Simulation summary

crystal	symmetry	theory	colour CIELAB (L*)	colour CIELAB (a*)	colour CIELAB (b*)	colour CIELAB (C*)
Yb2Cu2Al	Immm	r²SCAN	87	-1	3	3
ScRu6As4 (scandium ruthenium arsenide)	P-6m2	r²SCAN	79	-2	4	4
Ag2VSe4 (silver vanadium selenide)	P-42m	r2SCAN+rVV10	59	1	3	3
ScInSn intermetallic	P21/c	r²SCAN	83	0.00	1	1
BaNiS2 (barium nickel sulfide)	P4/nmm	r²SCAN	49	4	-5	6
Ru3RhAl4	P4/mmm	r²SCAN	66	8	-3	8
LaInAl3 intermetallic	Imma	r²SCAN	87	0.00	2	2
Zr3Zn2Ga intermetallic	Cmmm	r²SCAN	76	1	0.00	1
CaAg4Zn2Al	R-3m	r²SCAN	85	3	2	4
CrFeNi2	I-4m2	r²SCAN	84	-1	1	1
Pr2Ni2Sn intermetallic	Immm	r²SCAN	79	-2	6	7
Ba4CaTa3O12 (barium calcium tantalum oxide)	Im-3m	r²SCAN	36	-1	-8	8